{"compound": "W2Te3Se", "space_group": "Cm", "method": "r2SCAN+rVV10", "electron band mass [m₀]": 0.49}
{"compound": "Cd2HgSe4Zn", "space_group": "#38", "method": "HSE06", "electron band mass [m₀]": 0.09}
{"compound": "HSSeY", "space_group": "#6", "method": "vdW-DF3-opt1", "electron band mass [m₀]": 1.03}
{"compound": "BaCaSSe3Sr2", "space_group": "#6", "method": "r²SCAN", "remark": "doubtful", "electron band mass [m₀]": 0.41}
{"compound": "As2SSe2", "space_group": "#12", "method": "AK13", "electron band mass [m₀]": 0.25}
{"compound": "BiAsTe3", "space_group": "Cm", "method": "r2SCAN+rVV10", "electron band mass [m₀]": 0.17}
{"compound": "Cd5PbTe6", "space_group": "#146", "method": "r²SCAN", "electron band mass [m₀]": 0.15}
{"compound": "Sc2B2AlN5", "space_group": "R3m", "method": "EV93", "electron band mass [m₀]": 0.46}
{"compound": "SSb3ScTe5", "space_group": "#160", "method": "optB88-vdW", "remark": "doubtful: the gap is so narrow that the bands may be inverted", "electron band mass [m₀]": 0.12}
{"compound": "Be2S3TeZn2", "space_group": "#6", "method": "PBEsol", "electron band mass [m₀]": 0.32}
{"compound": "GaKMg2O4", "space_group": "#121", "method": "HSE06", "electron band mass [m₀]": 0.36}
{"compound": "In4SeS5", "space_group": "Cm", "method": "rVV10", "electron band mass [m₀]": 0.12}
{"compound": "Al3As2SbSe3Zn3", "space_group": "#8", "method": "LDA", "electron band mass [m₀]": 0.11}
{"compound": "Br3FHNa5", "space_group": "#8", "method": "HSE06", "electron band mass [m₀]": 0.74}
{"compound": "CdS3SeZn3", "space_group": "#160", "method": "SOGGA", "electron band mass [m₀]": 0.14}
{"compound": "CdP8Zn3", "space_group": "#1", "method": "PBEsol", "electron band mass [m₀]": 0.52}
{"compound": "Be2S3SeZn2", "space_group": "#8", "method": "r2SCAN+D3(BJ)-ATM", "electron band mass [m₀]": 0.40}
{"compound": "BrClLuScSe2", "space_group": "#25", "method": "r²SCAN", "electron band mass [m₀]": 1.48}
{"compound": "Al3GaP2Sb2", "space_group": "#8", "method": "r2SCAN+SOC", "electron band mass [m₀]": 0.23}
{"compound": "Rb2AgIrCl6", "space_group": "P-3m1", "method": "LDA", "electron band mass [m₀]": 1.26}
{"compound": "Zn2HgSbI3", "space_group": "Pm", "method": "PBEsol", "remark": "doubtful: the gap is so narrow that the bands may be inverted", "electron band mass [m₀]": 0.08}
{"compound": "Al2MgSe4", "space_group": "#111", "method": "TASK", "electron band mass [m₀]": 0.40}
{"compound": "Hf3N4Se2Zr", "space_group": "#8", "method": "r²SCAN", "electron band mass [m₀]": 0.42}
{"compound": "Br3ClORbV", "space_group": "#1", "method": "HSE06", "remark": "doubtful", "electron band mass [m₀]": 4.01}
{"compound": "K6Au2Se3S", "space_group": "R3", "method": "PBEsol", "electron band mass [m₀]": 0.42}
{"compound": "Br3CaSbSr2", "space_group": "#123", "method": "PBEsol+D3", "electron band mass [m₀]": 0.35}
{"compound": "Rb4HI3", "space_group": "Pm-3m", "method": "mTASK", "electron band mass [m₀]": 0.60}
{"compound": "Au2MgS4", "space_group": "#88", "method": "optPBE-vdW", "electron band mass [m₀]": 1.14}
{"compound": "InPS2Se2", "space_group": "#1", "method": "PBEsol", "remark": "doubtful: two programs disagree under PBEsol", "electron band mass [m₀]": 1.14}
{"compound": "CsN4RbV2", "space_group": "#216", "method": "mBJ", "electron band mass [m₀]": 0.32}
{"compound": "CsLi2O4V", "space_group": "#121", "method": "LMBJ", "electron band mass [m₀]": 4.71}
{"compound": "AsCl5Cs2", "space_group": "#107", "method": "TPSS", "remark": "doubtful", "electron band mass [m₀]": 2.39}